Simulation summary

- ZrCuSiAs-type ZnLaAsO(101) slab: r2SCAN surface energy per unit area 0.8 J/m^2
- Sc4TaRu5 (space group P4/mmm), (110) surface: r2SCAN surface energy per unit area 2.3 J/m^2